DFT results

| compound | symmetry | case | observed | method | remark | surface energy per unit area [J/m2] |
|---|---|---|---|---|---|---|
| InScN₂ | C2/m | (0 1 0) facet, 8.1 Å thick film | - | MACE-MPA-0 (machine-learned potential) | - | 1.9 |
| AlGaInP₃ | P3m1 | (112̄0) facet, 4.0 Å thick film | - | DFT-PBE | doubtful: it includes the strain energy of another functional's geometry | 0.6 |
| fluorite-type cobalt disilicide | - | (1 1 1) facet, 9.2 Å thick film | - | SevenNet-0 (machine-learned potential) | - | 0.9 |
| rock-salt scandium(III) nitride | - | (1 1 0) facet, 9.6 Å thick film | - | PET-MAD-S 1.6 (machine-learned potential) | - | 3.0 |
| Ag₂SrAs₂ | P4/nmm | (1 0 0) facet, 8.8 Å thick film | - | DFT-PBEsol | - | 0.8 |
| WMoSi4 | C2/m | (100) surface, 11.8 Å film | - | DFT-PBEsol | doubtful: it includes the strain energy of another functional's geometry | 2.7 |
| scheelite lanthanum orthoniobate | - | (0 0 1) facet, 11.7 Å thick film | - | DFT-PBE | - | 0.6 |
| NbHfN₂ | P6̄m2 | (112̄0) facet, 9.1 Å thick film | - | PET-OMat-S (machine-learned potential) | - | 2.1 |
| InAgAu₃ | P3m1 | (112̄0) facet, 4.6 Å thick film | - | DFT-PBEsol | doubtful: it includes the strain energy of another functional's geometry | 0.9 |
| MnP-type nickel monosilicide | Pnma | (1 0 0) facet, 5.0 Å thick film | - | DFT-PBEsol | doubtful: it includes the strain energy of another functional's geometry | 2.5 |
| B2 IrY | - | (1 1 0) facet, 9.6 Å thick film | - | DFT-PBEsol | - | 1.6 |
| FeSr₂H₆ | Fm3̄m | (1 1 1) facet, 4.3 Å thick film | - | DFT-PBEsol | doubtful | 0.5 |
| Al₅In₂ | R3̄m | (112̄0) facet, 4.6 Å thick film | - | DFT-PBE | - | 0.6 |
| wurtzite gallium monophosphide | P6₃mc | (101̄0) facet, 13.4 Å thick film | GaP (zinc-blende, F-43m): surface energy 1.9 J/m² ((110) face) | DFT-r2SCAN | doubtful: it includes the strain energy of another functional's geometry | 0.8 |
| NiAgAl2 | R-3m | (11-20) surface, 8.4 Å film | - | DFT-PBEsol | - | 1.4 |
| Ti₆CN₅ | C2/m | (0 1 0) facet, 9.0 Å thick film | - | DFT-r2SCAN | doubtful: it includes the strain energy of another functional's geometry | 2.9 |
| ZnCuNi₂ | Fm3̄m | (1 1 0) facet, 6.1 Å thick film | - | MACE-MPA-0 (machine-learned potential) | - | 1.6 |
| praseodymium | P6₃/mmc | (0001) facet, 8.3 Å thick film | - | MACE-MPA-0 (machine-learned potential) | - | 0.7 |
| fluorite-type Al2Cu | Fm-3m | (110) surface, 8.1 Å film | - | PBEsol+D3 | doubtful: it includes the strain energy of another functional's geometry | 1.8 |
| Ni₂GeSi | Pmn2₁ | (1 0 0) facet, 5.0 Å thick film | - | DFT-PBEsol | - | 1.9 |
| RhRu₃ | Cmcm | (0 0 1) facet, 8.6 Å thick film | - | DFT-PBEsol | doubtful: it includes the strain energy of another functional's geometry | 2.9 |
| alpha-elemental iron | - | (1 1 1) facet, 10.6 Å thick film | Fe (α (bcc), Im-3m): mean surface energy 2.2 J/m² | WC | doubtful: it includes the strain energy of another functional's geometry | 3.2 |
| Pb₂SSe | R3̄m | (112̄0) facet, 4.3 Å thick film | - | DFT-PBEsol | doubtful: it includes the strain energy of another functional's geometry | 0.3 |
| Al3PAsSb | Imm2 | (010) surface, 4.1 Å film | - | PBE+D3(BJ) | doubtful: it includes the strain energy of another functional's geometry | 0.8 |